DFT results

compound	case	theory	remark	Bader partial charge q of the N reaction center in the transition state [e]	Bader partial charge q of the H reaction center in the transition state [e]	Bader partial charge q of the Si reaction center in the transition state [e]	Bader partial charge q of the O reaction center in the transition state [e]
β-Si3N4(0001) with respective NH2 and NH surface densities of 6.0 and 6.0 nm⁻²	reaction N-H* + Si(OMe)4 → N-Si(OMe)3* + MeOH (first ligand exchange), simulation box cross-sectional area: 1.50 nm2	r²SCAN+rVV10	charges from the smooth valence density	-1.91	0.56	3.18	-1.26